Q: What does PET-OMat-S (machine-learned potential) give for InGa₃PNAs₂ (Pm, #6) (2:2 superlattice)?
A: The energy of formation is -0.16 eV per atom.

Q: What does SevenNet-l3i5 (machine-learned potential) give for Li₂RuIrNi₂Ga₂ (P4̄m2, #115) (1:1 superlattice)?
A: The bulk modulus is 171 GPa.

Q: What does HISS give for CsRhS₂ (R3̄m, #166)?
A: The hole mass (harmonic mean over directions) is 0.958 m_e.

Task: estimate the DFT-HSE06 result for BiInP₂ (R3m, #160) (remark: doubtful: it includes the strain energy of another functional's geometry).
Answer: energy of formation 0.18 eV per atom

Task: estimate the DFT (LDA) result for TaNi₄Zn (F4̄3m, #216).
Answer: volume 11.5 Å³ per atom

Q: What does DFT-PBEsol give for Mg₂Zn₂Cd₂S₄TeSe (Cm, #8) (2:2 superlattice)?
A: The mean electron mass is 0.14 electron masses.

Q: What does DFT-r2SCAN give for HfNiAuAl (P-3m1)?
A: The energy of formation is -0.63 eV per atom.

Q: What does rVV10 give for a sheet of ErHCl (two layers, parallel, Cl over H)?
A: The work function is 4.52 eV.